According to optB88-vdW, the Mg4Zn3 (0001) surface (P63/m) (4.6 Å film) has a vacuum work function of 3.39 eV.
According to DFT (r2SCAN), the Fr2MoOCl5 (100) surface (I4mm) (7.3 Å film) has a largest atomic spin magnetic moment of 0.480 μB.
According to DFT (r2SCAN), Rh substituting for Ni in wolframite-type NiMoO4 (P2/c) (1 in 4) (remark: not the ground state) has an a-axis length of 4.564 Å, a b of 5.659 Å, a c-axis lattice parameter of 4.900 Å, an average distance from the dopant site to its 6 nearest neighbors of 2.033 Å and a per-atom volume change ΔV/V0 of 0.576 %.
According to BLYP, WPt (Pmma) has a N(E) within ~0.4 eV of EF of 0.618 states/eV per atom.
At the TM level, neutral Mo(Te) in W3MoSe6Te2 (Imm2) (24-atom cell, from the pure elements) (remark: doubtful: it includes the strain energy of another functional's geometry) shows a defect formation enthalpy ΔHf of 4.52 eV.
According to DFT (r2SCAN), N substituting for O (site 2 of 3) in Sr3Cu2O5 (Immm) (1 in 25) has an energy of substitution of 4.75 eV.
At the DFT (r2SCAN) level, neutral V(Hf) (site 6 of 6) in Hf6Ta2C5N3 (Pm) (32-atom cell) shows a mean outward displacement of first-shell atoms from the defect site of 0.090 Å and a maximum atomic displacement in the host lattice of 0.154 Å.
According to hybrid DFT (HSE06), Mn(Ni) in Ni2B (I4/mcm) (1 in 16) (remark: doubtful: it includes the strain energy of another functional's geometry) has an energy of substitution of -0.10 eV.
According to HSEsol, the (100) surface of Ag4Cu (Cmcm) (5.9 Å film) has a calculated band gap of 0.00 eV.
According to optB86b-vdW, a two-dimensional crystal of NbMoSe4 has a vacuum work function of 5.65 eV.
According to DFT (r2SCAN), the Sr4S3 (10-11) surface (R-3m) (3.6 Å film) has a mean NN distance of 2.899 Å, a film thickness (nucleus to nucleus) of 2.584 Å and a minimum interatomic distance of 2.816 Å.
At the DFT-PBEsol level, Ti2CoZn (P4/mmm) (remark: without LO-TO splitting) shows a highest phonon wavenumber at q = 0 (without LO–TO splitting) of 296 cm-1.